Simulation summary

r2SCAN+rVV10 shifted to the HSE06 gap predicts that C16H38I2N4O2 (P-1, No. 2) has a zero-frequency electronic refractive index of 1.68, a clamped-ion dielectric permittivity ε(∞) of 2.84, an index of refraction n for 589 nm light of 1.71, a Δn (long-wavelength limit) of 0.088, a birefringence Δn at 589 nm of 0.095 and an Abbe number of 41.